| Formula | Space group | System | Method | Remark | Result |
|---|---|---|---|---|---|
| orthorhombic Nb₂WMoSe₈ | No. 25 | - | optB88-vdW | - | volume per atom 22.3 Å3/atom |
| tetragonal Fe₇Pb | No. 139 | - | PBEsol | - | stiffness matrix element C13 157.2 GPa; stiffness matrix element C33 210.5 GPa; stiffness matrix element C44 110.7 GPa; highest spin moment of any atom 2.524 μB; Poisson's ratio (Hill) 0.325; aggregate compressional wave velocity VP 5.159 km s⁻¹ |
| tetragonal Sn₂GePb | No. 122 | under uniaxial strain of -0.75% in the [001] direction | r2SCAN | - | DOS within ~0.2 eV of EF 0.076 states/eV per atom; ΔE vs. the undeformed cell 0.282 meV atom⁻¹; σ (uniaxial, tension positive) -0.317 GPa |
| tetragonal ScNiBi₂ | No. 129 | external pressure of 1 GPa | PET-OMat-S (machine-learned potential) | - | volume per atom 22.2 Å3/atom |
| Si3As4 | P-43m | -3% uniaxial strain along [111] | PBEsol | without LO-TO splitting | highest Γ-point phonon frequency 430 cm⁻¹ |
| tetragonal YScIn₆ | No. 123 | - | HSE12s | - | DOS within ~0.2 eV of EF 0.395 states/eV per atom |
| orthorhombic RhNiAgIn₃ | No. 38 | - | r2SCAN | - | DOS within ~0.2 eV of EF 0.406 states/eV per atom |
| rhombohedral C₃H₁₂AlN | No. 160 | lattice parameters set to C₃H₁₂GaN values | r2SCAN+D3(BJ) | - | calculated smallest direct gap 6.007 eV |
| fluorite-type GeO₂ | - | - | TM | - | DOS within ~0.2 eV of EF 0.059 states/eV per atom |
| SeO2 | P42/mbc | at 4.5 GPa | r2SCAN+D4 | - | median optical transition energy 7.302 eV |
| rhombohedral Ga₇P₂Bi₄Sb | No. 160 | - | LDA | - | DOS within ~0.4 eV of EF 0.113 states/eV per atom |
| trigonal Hg₃ZnS₂Te₂ | No. 156 | - | SevenNet-0 (machine-learned potential) | - | lowest optical-branch frequency at the BZ center (negative for an imaginary mode) 16.22 cm⁻¹ |
| tetragonal Ni₅AgSe | No. 123 | - | PBEsol | - | lowest optical-branch frequency at the BZ center (negative for an imaginary mode) 105.8 cm⁻¹ |
| HfFe4Pt | F-43m | spins tetrahedral | WC | - | net magnetization 0.00 Bohr magnetons per atom |
| tetragonal Ti₃RuZn₂ | No. 139 | I4/mmm chemical order, 67% hetero-pairs | r2SCAN-L | doubtful: it includes the strain energy of another functional's geometry | total-energy difference E − E(ordered P4/mmm) 42.99 meV atom⁻¹ |
| PbAg2S2 | I41/amd | - | r2SCAN | - | conduction-band effective mass 0.23 m_e |